Computed values

transition-state theory with Eckart tunneling on ωB97M-V//ωB97X-D3(BJ) predicts that the gas-phase reaction HfCp2Cl2 + HOSiH2OSiH2OH → Hf(OSiH2OSiH2OH)Cp2Cl + HCl (second reactant: a molecular model of a pair of neighbouring silanols; surface modeled: silica) (remark: not checked against measurements; a proton relay through the neighboring OH wasn't searched, and can be far lower; a lower saddle may exist; overstated, as the saddle lies below the reactants) has a log10 of the high-pressure-limit rate constant (cm³ molecule⁻¹ s⁻¹) at 100 °C of -15.8, a log10 of the high-pressure-limit rate constant (cm³ molecule⁻¹ s⁻¹) at 200 °C of -16.2, a log10 of the high-pressure-limit rate constant (cm³ molecule⁻¹ s⁻¹) at 300 °C of -16.4 and a log10 of the high-pressure-limit rate constant (cm³ molecule⁻¹ s⁻¹) at 400 °C of -16.6.
optB88-vdW//rev-vdW-DF2 gives Ni(CH2CHCH2)Cp adsorbed on Al/Ni-terminated NiAl(110) (remark: the same calculation in rev-vdW-DF2 missed its lab check on binding energies) a Gibbs free energy change on adsorption (harmonic) at 200 °C and 10 Pa of 0.57 eV, a Gibbs free energy change on adsorption (harmonic) at 300 °C and 10 Pa of 0.82 eV and a Gibbs free energy change on adsorption (harmonic) at 400 °C and 10 Pa of 1.06 eV.
HISS predicts that oxygen interstitial close to the amorphous HfO2/amorphous InGaZn4O7 interface (a-HfO2 side, 1.9 Å from interface 1, nearest neighbors 2 Hf and 1 O (q = +2), 4 Hf (q = -2)) (remark: one site in one model; not converged with the cell's size; the same calculation in HSE06 missed its lab check) has a disproportionation energy U_eff for 2 D^q → D^(q+1) + D^(q−1), q = +1 of 0.35 eV.
transition-state theory on optB88-vdW//r²SCAN+rVV10 predicts that the reaction nPrCOOH → C4H7O* + O* + H* (in which further bonds part too; nPrCOOH = butanoic acid) on clean W(110) (A = 1.13 nm², P = 10 Pa) (remark: r2SCAN+rVV10 missed its lab check on sticking probabilities; with estimated vibrations) has a log10 of the reactive sticking probability at 250 °C of 0.0.
r²SCAN on HSE06 geometries predicts that a fluorine interstitial defect next to a hydrogen interstitial defect in monoclinic ZrO2 (charge +1, spin 1/2, about C1 symmetry, nucleus: F with 2 O at 2.14 to 2.31 Å and 3 Zr at 2.25 to 2.47 Å, part of the defect, 2.14 Å from the atom with the most spin) has an integrated spin magnetization in the atom's Voronoi volume of 0.082 electrons.
TASK on r²SCAN geometries predicts that InGaZnO4 (space group R3m) doped with 3.1×10²¹ cm⁻³ F on 6.25% of the O sites (crystal with Ga and Zn in separate layers, periodic array of neutral dopants, site beside 1 Ga and 3 Zn, at the undoped r2SCAN lattice, site symmetry 3m, no spin-orbit coupling) (remark: the same calculation in HSE06 missed its lab check; another form is close in energy, and other methods may prefer it) has a theoretical energy gap change due to doping, between the band edges of host character of 0.035 eV.
HSE06-D3(BJ)//r²SCAN+rVV10 gives butylphosphonic acid adsorbed on amorphous MoO3 with 4.1 OH per nm² (a model of molybdenum's native oxide) (1.46 nm² cell) (remark: not checked against measurements; one patch of a glass that a learned potential made) an adsorption energy of the intact molecule, negative when bound of -1.70 eV.
ωB97M-V//ωB97X-D3(BJ) predicts that the gas-phase dissociation Pt(OAc)⁻ (rearranged) → Pt⁻ + OAc (remark: not checked against measurements; unsure, as CCSD(T) disagrees) has an energy of dissociation at 0 K of 3.26 eV.
B2GP-PLYP-D3(BJ)//ωB97X-D3(BJ) gives NiCl⁺ formation from gas-phase NiOCl (e⁻ + NiOCl → NiCl⁺ + O + 2e⁻) (remark: not checked against measurements) a thermodynamic threshold energy at 0 K of 12.32 eV.
B3LYP-D4/C-PCM with no outer waters gives [NiF2(H2O)4](aq) (triplet state, octahedral geometry) an internuclear distance between the most positively charged H and the O bonded to it of 0.971 Å, a zero-point vibrational energy of 264.1 kJ mol⁻¹ and a nickel coordination number (CN) of 6.
DFT (PBEsol) predicts that platinum incorporated on the silicon sublattice in CoSi2 [Fm-3m] (remark: not checked against measurements) has a relative formation energy of Pt (most stable site = 0) under extreme Co-rich conditions, at which a native defect forms at no energy cost of 1.50 eV, a relative formation energy of Pt (most stable site = 0) under extreme Si-rich conditions, at which a native defect forms at no energy cost of 2.78 eV and a ΔEf relative to the most stable Pt site (midpoint chemical potentials) of 2.14 eV.
HISS gives a substitutional manganese impurity in diamond-cubic Ge (total magnetic moment 4 μB for q = -1 and 5 μB for q = -2) (remark: from an extrapolated curve; such barriers missed their lab check, and real ones can be far lower) a classical activation energy for hole capture at charge -2, from the CC diagram of 0.75 eV.